Compound, Symmetry, System, Method, Remark, Substitutional energy [eV]
La6Sn2NO, Fm-3m, "Al substituting for Sn, 1 in 8", HSE, doubtful, 1.14
ScAlTiO₅, Cmc2₁, "F substitutional on O (site 4 of 5), 1/30 substitution", GGA-PBEsol, -, 0.29
ordered Mg₀.₅Cd₀.₂₅Zn₀.₂₅S, I4̄2m, "Ag substitutional on Cd, 1/5 substitution", HSE, -, 2.55
WVS₃Te, P3m1, "P substitutional on S (site 5 of 6), 1/18 substitution", r2SCAN+D3(BJ), -, 1.30
ferroelectric RbH2PO4, Fdd2, "N substituting for O (next to 1 H and 1 P), 1 in 16", SevenNet-l3i5 (machine-learned potential), -, 4.60
ScAlO3 perovskite, Pnma, "Li substituting for Sc, 1 in 8", WC, doubtful: it includes the strain energy of another functional's geometry, 8.31
TiAg₂Al₉, P4/mmm, "Mg substitutional on Ag, 1/8 substitution", GGA-PBEsol, -, -0.15
Cu2ZnSnS4, I-4, "Sc substituting for Cu (site 1 of 2), 1 in 8", GGA-PBEsol, -, -1.46
ScNb2Al, P4/mmm, "Zr substituting for Sc, 1 in 8", rVV10, doubtful: it includes the strain energy of another functional's geometry, -0.05
Ti5Ge3, P63/mcm, "Pb substituting for Ge, 1 in 12", AM05, doubtful: it includes the strain energy of another functional's geometry, 2.32
β1-Cu3Al, Fm-3m, "Ti substituting for Al, 1 in 8", GGA-PBEsol, doubtful, 0.97
cubic barium difluoride, Fm3̄m, "Cs substitutional on Ba, 1/8 substitution", PET-OMat-S (machine-learned potential), -, 6.39
hexagonal YGaO₃, P6₃cm, "Ta substitutional on Ga, 1/6 substitution", HSE, -, -0.61
Cu₂InMnSe₄, I4̄2m, "Ga substitutional on In, 1/4 substitution", MACE-MPA-0 (machine-learned potential), -, -0.15
ordered In₀.₆₂₅Al₀.₃₇₅P₀.₈₇₅Sb₀.₁₂₅, Pm, "As substitutional on P (site 7 of 7), 1/14 substitution", GGA-PBEsol, -, 0.09
ordered Ta₀.₅Nb₀.₅As₀.₅P₀.₅, P1, "Hf substitutional on Nb (next to 2 As and 4 P), 1/12 substitution", HSE, doubtful: it includes the strain energy of another functional's geometry, -0.41
Hg2Mo2O7, P-1, "V substituting for Mo (site 1 of 2), 1 in 8", r²SCAN, -, 0.93
Sr3Nb2O7, I4/mmm, "V substituting for Nb, 1 in 4", GAM, -, -0.65
TlGaF₆, R3̄, "Zn substitutional on Ga, 1/4 substitution", LDA, doubtful: it includes the strain energy of another functional's geometry, 4.08
Mg₃Ir₂CuIn₃, P6̄2m, "Cd substitutional on Mg, 1/9 substitution", LDA, doubtful: it includes the strain energy of another functional's geometry, 0.73
Ba2ZnO3, C2/c, "Ge substituting for O (site 1 of 4), 1 in 12", r²SCAN, -, 6.13
ferroelectric LN, R3c, "Rh substitutional on Nb, 1/8 substitution", HSE, doubtful: it includes the strain energy of another functional's geometry, 9.21
wurtzite-stannite MgCu₂SiS₄, -, "Pd substitutional on Si, 1/4 substitution", r²SCAN, -, 2.90
Ni₂Au₂In, C2/c, "Sn substitutional on In, 1/6 substitution", HSE, -, -0.05
La₂Zn₄Al₃Si, C222, "Au substitutional on Zn (site 2 of 3), 1/12 substitution", r²SCAN, -, -0.88
HfNb₃WC₅, R3m, "Ti substitutional on Hf, 1/4 substitution", r2SCAN+D3(BJ)-ATM+SOC, doubtful: it includes the strain energy of another functional's geometry, 0.13
β-Ge3N4, P63/m, "Li substituting for Ge, 1 in 18", MACE-MPA-0 (machine-learned potential), -, 3.39
FeIr₃, Pm3̄m, "Cd substitutional on Fe, 1/8 substitution", GGA-PBEsol, doubtful, 1.22
MnAl₁₂, Im3̄, "vanadium substitutional on Mn, 1/4 substitution", r2SCAN+rVV10, -, -0.08
SrCu, P6₃/mmc, "Pt substitutional on Cu (site 2 of 2), 1/16 substitution", r²SCAN, doubtful, -1.80
Ca₂Ru₂O₇, I4₁/amd, "Ta substitutional on Ru, 1/8 substitution", TM, doubtful: it includes the strain energy of another functional's geometry, -6.76
γ-YDS, -, "B substitutional on Si, 1/8 substitution", GGA-PBEsol, doubtful: the cell isn't fully relaxed, 4.22